Task: estimate the r2SCAN+rVV10 result for a (110)-oriented Nb2IrPd surface (space group P4/mmm) (d_slab = 7.9 Å).
Answer: work function 4.2 eV

Task: estimate the DFT-LDA result for a 2D slab of HfVS2Se2 (space group Cm) (layer count 1).
Answer: density of states within about 0.2 eV of the Fermi energy 0.567 states/eV per atom, spin polarization P close to the Fermi level 79.50 % and maximum site-projected spin moment 1.060 μ_B